Computed values

Task: estimate the r²SCAN+rVV10 result for a gain peak (mostly the O-H stretch of weakly hydrogen-bonded OH bonded to Si) in the infrared difference spectrum (after less before, reacting groups only, field normal to the surface, 20 cm-1 line width) of the step O-H* + HfCl4 → O-HfCl3* + HCl on OH/Si(111) at 1 ML coverage (one OH atop each surface Si) (lateral cell size 1.2 nm²) (remark: an idealized termination; the product may have lower forms).
Answer: band position (harmonic approximation) 3603 cm^-1

Q: What does DFT (PBEsol) give for the band of the rock of CH3 bonded to N (the highest in wavenumber of 3 such; 3 modes per cell) at the reacting site before the step O-Mo(NMe2)3* → O-MoH(NMe2)2* + MeN=CH2 (earlier: Mo(NMe2)4 binds at O-H and loses NMe2 as HNMe2) on α-cristobalite SiO2(101) with 4.9 single silanols per nm² (1.6 nm² cell) (remark: such values missed their lab check in r2SCAN+rVV10)?
A: The intensity-weighted band centre (harmonic) is 1206 cm^-1.